{"compound": "Zr8Cu", "space_group": "I4/mmm, tetragonal", "system": "(001)-oriented surface, 6.3 Å film", "method": "vdW-DF3-opt2", "vacuum work function [eV]": 3.8}
{"compound": "Mn3Rh", "system": "(111)-oriented film, about 8 Å thick, with Ir for the outermost Mn", "method": "optPBE-vdW", "vacuum work function [eV]": 5.3}
{"compound": "Au4InGa2", "system": "(10-11)-oriented film, about 11 Å thick (on the ordered crystal's own axes)", "method": "DFT (PBEsol)", "vacuum work function [eV]": 4.5}
{"compound": "YScAsTe", "space_group": "R3m, rhombohedral", "system": "(11-20)-oriented surface, 6.0 Å film", "method": "HSE06 hybrid DFT", "vacuum work function [eV]": 3.4}
{"compound": "TaNi3", "system": "(0001)-oriented film, about 13 Å thick, with Fe for the outermost Ni", "method": "DFT (PBEsol)", "vacuum work function [eV]": 5.3}
{"compound": "Mn2Ni4Zn3", "space_group": "C2/m", "system": "(001) surface, 22.1 Å film", "method": "r2SCAN meta-GGA", "vacuum work function [eV]": 4.3}
{"compound": "Zr2AuAl2", "space_group": "P4/mbm, tetragonal", "system": "(100)-oriented surface, 13.1 Å film", "method": "DFT (PBEsol)", "vacuum work function [eV]": 3.8}
{"compound": "InSn2", "space_group": "I4/mmm, tetragonal", "system": "(001)-oriented surface, 7.4 Å film", "method": "WC", "vacuum work function [eV]": 3.9}